Computed values

| Crystal | Symmetry | System | Theory | Result | lab value |
|---|---|---|---|---|---|
| aluminum trifluoride (AlF3) | P42/mnm | - | GGA-PBEsol | D_calc 3.32 g/cm^3 | AlF3 (R-3c): density 3.197 g/cm³ (293 K) |
| RbLu2ScO5 | P3m1 | - | r2SCAN+rVV10 | D_calc 7.16 g/cm^3; formation energy with respect to competing phases 59 meV/atom; E_coh per atom 6.62 eV per atom | - |
| CsNa2Au3S3 | Pmma | - | r2SCAN+rVV10 | D_calc 6.14 g/cm^3; formation energy with respect to competing phases 17 meV/atom | - |
| Rb3YF6 | P21/c | - | r²SCAN | D_calc 3.66 g/cm^3; formation energy with respect to competing phases 9 meV/atom; E_coh per atom 4.73 eV per atom | - |
| Na2Sr3V2F12 | C2/m | - | r2SCAN+U | D_calc 3.62 g/cm^3; formation energy with respect to competing phases 61 meV/atom | - |
| LiDyS2 | P63mc | - | vdW-DF3-opt2 | D_calc 4.85 g/cm^3; formation energy with respect to competing phases 25 meV/atom | - |
| K2NbH6 | P-62m | - | r²SCAN | D_calc 2.70 g/cm^3; formation energy with respect to competing phases 55 meV/atom; E_coh per atom 2.69 eV per atom | - |
| Cr2IrB2 | Cmmm | - | r²SCAN | D_calc 10.52 g/cm^3; formation energy with respect to competing phases 29 meV/atom; E_coh per atom 5.64 eV per atom; D(EF) 0.58 per eV per atom | - |
| Cs2TlBiF6 | Fm-3m | - | r²SCAN | D_calc 5.62 g/cm^3; formation energy with respect to competing phases 26 meV/atom; E_coh per atom 3.70 eV per atom | - |
| VBO4 | I41/amd | - | GGA-PBE | D_calc 4.28 g/cm^3; formation energy with respect to competing phases 228 meV/atom; E_coh per atom 6.15 eV per atom | - |
| ScIrS3 | Pnma | - | r²SCAN | D_calc 6.38 g/cm^3; formation energy with respect to competing phases 139 meV/atom; E_coh per atom 5.22 eV per atom | - |
| TiCoPd2 | P4/mmm | non-spin-polarized | r²SCAN | D_calc 9.77 g/cm^3; E_coh per atom 4.75 eV per atom; D(EF) 1.00 per eV per atom | - |
| AlCr3O6 | R3 | - | GGA-PBE | D_calc 4.86 g/cm^3; formation energy with respect to competing phases 21 meV/atom; E_coh per atom 5.66 eV per atom | - |
| Pt2CuCd | P4/mmm | - | r²SCAN | D_calc 15.38 g/cm^3; formation energy with respect to competing phases 40 meV/atom; E_coh per atom 4.34 eV per atom; D(EF) 0.35 per eV per atom | - |
| GdZn2In | Pmma | - | r²SCAN | D_calc 8.16 g/cm^3; formation energy with respect to competing phases 70 meV/atom; E_coh per atom 2.73 eV per atom; D(EF) 0.36 per eV per atom | - |
| silver iron disulfide (AgFeS2) | P1 | - | r²SCAN | D_calc 4.54 g/cm^3; formation energy with respect to competing phases 44 meV/atom; E_coh per atom 3.76 eV per atom | AgFeS2 (chalcopyrite, I-42d): density 4.53 g/cm³ |
| Cu2CoSiO5 | C2/m | - | r2SCAN+U | D_calc 4.75 g/cm^3; formation energy with respect to competing phases 32 meV/atom | - |
| CuMn3Cr4O12 | Imm2 | - | r²SCAN | D_calc 5.34 g/cm^3; formation energy with respect to competing phases 110 meV/atom; E_coh per atom 5.10 eV per atom; D(EF) 0.41 per eV per atom | - |
| LiGaSi2O6 | C2/c | - | r²SCAN | D_calc 3.74 g/cm^3; formation energy with respect to competing phases 13 meV/atom; E_coh per atom 5.79 eV per atom | - |
| CsMo3S3 | P63/m | - | r²SCAN | D_calc 5.05 g/cm^3; E_coh per atom 4.75 eV per atom | - |
| V3Re5B4 | P1 | - | r²SCAN | D_calc 14.10 g/cm^3; formation energy with respect to competing phases 25 meV/atom; E_coh per atom 6.88 eV per atom; D(EF) 0.55 per eV per atom | - |
| Y3Mg2N4Cl | P3m1 | - | r²SCAN | D_calc 4.53 g/cm^3; formation energy with respect to competing phases 21 meV/atom; E_coh per atom 5.33 eV per atom | - |
| Li13Ni2N5 | P6/mmm | - | r²SCAN | D_calc 2.13 g/cm^3; formation energy with respect to competing phases 8 meV/atom; E_coh per atom 3.10 eV per atom; D(EF) 0.22 per eV per atom | - |
| YSeF | I4/mmm | - | r²SCAN | D_calc 4.06 g/cm^3; formation energy with respect to competing phases 64 meV/atom; E_coh per atom 5.66 eV per atom | - |
| BaRhSn | P4/nmm | - | r²SCAN | D_calc 6.82 g/cm^3; E_coh per atom 4.22 eV per atom; D(EF) 0.87 per eV per atom | - |
| ZrTaRu2 | Fm-3m | - | r²SCAN | D_calc 11.98 g/cm^3; formation energy with respect to competing phases 57 meV/atom; E_coh per atom 7.08 eV per atom; D(EF) 0.74 per eV per atom | - |
| K3TaO2F4 | Imm2 | - | r2SCAN+rVV10 | D_calc 3.85 g/cm^3; formation energy with respect to competing phases 70 meV/atom; E_coh per atom 5.13 eV per atom | - |
| ThCN | C2/c | - | r²SCAN | D_calc 8.40 g/cm^3; formation energy with respect to competing phases 30 meV/atom; E_coh per atom 7.26 eV per atom | - |
| HBO | I41md | - | r²SCAN | D_calc 2.09 g/cm^3; formation energy with respect to competing phases 104 meV/atom; E_coh per atom 5.12 eV per atom | - |
| chloronitrobenzene (C6H4O2NCl) | P1 | - | r2SCAN+D4 | D_calc 1.71 g/cm^3; formation energy with respect to competing phases 287 meV/atom | - |
| ScVBO4 | Pnma | - | r²SCAN | D_calc 4.06 g/cm^3; formation energy with respect to competing phases 112 meV/atom; E_coh per atom 6.65 eV per atom | - |
| HoScS3 | R32 | - | GGA-PBEsol | D_calc 4.54 g/cm^3 | - |